Within PBEsol ΔSCF on r²SCAN+rVV10 geometries, a surface Co atom (bonded to H and 9 Co, and to Si of the adsorbate; 0.1 Å above the adsorbate-free surface's top heavy atom; one of 3 alike) beside reacted SiH3Cl (split into ClH2Si (on Co) and H (on Co)) on pristine cobalt (0001) substrate (surface coverage 1.19 nm⁻²) (remark: its lab check passed, but had no case like this; its calibration, in a metal, may not carry over; other products may be lower; about the mean of a spin-split line) is found to have a Co 2p3/2 core-level binding energy relative to EF (calibrated against one experimental peak) of 778.35 eV. A Co atom (in C11H10Co2O5; bonded to 4 C, and to 3 Al of the surface) of the adsorbed product of the step CCTBA → CO* + C11H10Co2O5* (CCTBA dissociates at its Co-C bond) on pristine aluminum (111) substrate (surface coverage 0.91 nm⁻²) was studied in RPBE ΔSCF on r²SCAN+rVV10 geometries (remark: its lab check passed, but had no case like this; its calibration, in a metal, may not carry over; the product may have lower forms; less sure for a transition metal in a compound), where its Co 2p3/2 core-level binding energy relative to EF (calibrated against one experimental peak) equals 779.73 eV. Within PBEsol ΔSCF on r²SCAN+rVV10 geometries, a Co atom (in C11H10Co2O5; bonded to 5 C and Co, and to Al of the surface) of the adsorbed product of the step CCTBA → CO* + C11H10Co2O5* (CCTBA dissociates at its Co-C bond) on clean (0001) face of Al2O3 in the alpha phase (surface coverage 0.73 nm⁻²) (remark: its lab check passed, but had no case like this; its calibration, in a metal, may not carry over; the product may have lower forms; less sure for a transition metal in a compound) is found to have a binding energy Eb of the cobalt 2p3/2 level with respect to the vacuum level of the surface without adsorbates (calibrated to one measured line) of 785.86 eV. A Co atom (in C5H5Co; bonded to 5 C, and to 4 W of the surface) of the adsorbed product of the step Co(C5H5)(CO)* → Co(C5H5)* + CO* (earlier: CoCp(CO)2 dissociates at its bond to CO) on bare W(110) (coverage 0.88 per nm²) was studied in RPBE ΔSCF on r²SCAN+rVV10 geometries (remark: its lab check passed, but had no case like this; its calibration, in a metal, may not carry over; the product may have lower forms; less sure for a transition metal in a compound), where its Co 2p3/2 core-level binding energy relative to EF (calibrated against one experimental peak) equals 778.76 eV. Within r²SCAN ΔSCF on r²SCAN+rVV10 geometries, a surface Co atom (bonded to 7 Si, and to Mo of the adsorbate; 0.7 Å below the adsorbate-free surface's top heavy atom) beside intact adsorbed MoCl5 on clean Si-Co-Si trilayer-terminated CoSi2(111) (surface coverage 0.91 nm⁻²) (remark: its lab check passed, but had no case like this; its calibration, in a metal, may not carry over; at best metastable, as a reacted form is lower) is found to have a Co 2p3/2 core-level binding energy relative to EF (calibrated against one experimental peak) of 778.58 eV. A Co atom (in C3CoNO4; bonded to N, 2 C and O, and to Ir of the surface) of reacted Co(CO)3(NO) (split into C2CoNO3 (on Ir) and CO (on Ir and O)) on 0.25 ML O(fcc)/Ir(111)-(2×2) (surface coverage 0.98 nm⁻²) was studied in r²SCAN ΔSCF on r²SCAN+rVV10 geometries (remark: its lab check passed, but had no case like this; its calibration, in a metal, may not carry over; other products may be lower; less sure for a transition metal in a compound), where its Co 2p3/2 core-level binding energy relative to EF (calibrated against one experimental peak) equals 778.95 eV. Within r²SCAN ΔSCF on r²SCAN+rVV10 geometries, a Co atom (bonded to 4 C, and to 3 Cu of the surface; one of 2 alike) of intact adsorbed dicobalt hexacarbonyl tert-butylacetylene on pristine copper (111) substrate (surface coverage 0.67 nm⁻²) (remark: its lab check passed, but had no case like this; partly dissociated, with a bond stretched by over 18%; its calibration, in a metal, may not carry over; less sure for a transition metal in a compound) is found to have a Co 2p3/2 core-level binding energy relative to EF (calibrated against one experimental peak) of 779.38 eV.